Formula & Case & Functional & Result \\
\hline
a 5-atom Nb cluster on Mo(110) & lowest flat-lying form & r²SCAN+rVV10 & minimum Nb-Nb interatomic distance in the cluster 2.73 angstrom; shortest distance to a surface Mo atom 2.52 angstrom; net Bader charge of the cluster 0.95 e; cluster net spin magnetic moment from Hirshfeld analysis 0.0 Bohr magnetons; adhesion energy from a single-point free-cluster reference at the supported geometry (positive if bound) 21.25 eV \\
cluster of 4 Nb atoms on α-cristobalite SiO2(101) with 4.9 surface F per nm² & lowest-energy non-flat-lying structure & r²SCAN+rVV10 & minimum Nb-Nb interatomic distance in the cluster 2.39 angstrom; shortest distance to a surface O atom 2.26 angstrom; net Bader charge of the cluster 1.23 e; cluster net spin magnetic moment from Hirshfeld analysis 0.0 Bohr magnetons; adhesion energy from a single-point free-cluster reference at the supported geometry (positive if bound) 2.21 eV \\